DFT results

When w-AlN:Gd with Gd at 8.33% of cation sites ((0001) film at -3% biaxial strain, one quasi-random Al44Gd4N48 cell, single domain) is calculated with r²SCAN+rVV10, the clamped-ion term e33^(0) is -0.64 C/m², the internal-relaxation part of the piezoelectric stress coefficient e33 is 1.68 C/m² and the elastic stiffness coefficient C33, clamped-ion contribution is 492 GPa.
When alumina (R-3c) (corundum-type structure, in biaxial tension in (10-10), equal strains in the plane, free along its normal) is calculated with r2SCAN (remark: past the first instability in r2SCAN), the interatomic distance of the most elongated Al-O neighbor pair at 9.4% applied biaxial strain is 2.211 angstrom, the interatomic distance of the most elongated Al-O neighbor pair at 9.8% applied biaxial strain is 2.229 angstrom, the interatomic distance of the most elongated Al-O neighbor pair at 10% applied biaxial strain is 2.247 angstrom, the interatomic distance of the most elongated Al-O neighbor pair at 10.2% applied biaxial strain is 2.280 angstrom, the interatomic distance of the most elongated Al-O neighbor pair at 10.5% applied biaxial strain is 2.345 angstrom and the interatomic distance of the most elongated Al-O neighbor pair at 11% applied biaxial strain is 2.492 angstrom.
When gaseous P(CH3)3 (10 Pa in 100 Pa of N2) is calculated with unimolecular rate theory on ωB97M-V//PBE0-D3(BJ) (remark: this method missed its lab check on main-group rates), the lg(k_upper / s⁻¹) at 100 °C, one-step unimolecular decomposition, sum over channels is -24.8, the lg(k_upper / s⁻¹) at 200 °C, one-step unimolecular decomposition, sum over channels is -15.5, the lg(k_upper / s⁻¹) at 300 °C, one-step unimolecular decomposition, sum over channels is -9.5, the lg(k_upper / s⁻¹) at 400 °C, one-step unimolecular decomposition, sum over channels is -5.3 and the conservative (lower-bound) decomposition temperature, total one-step unimolecular rate of 0.01 s⁻¹ is 510 °C.
We ran r²SCAN-D4//PBE0-D3(BJ) on the gas-phase reaction InH2(iBu) → InH3 + Me2C=CH2 (remark: not checked against measurements) and found that its enthalpy of reaction at 298 K is 83.0 kJ mol⁻¹.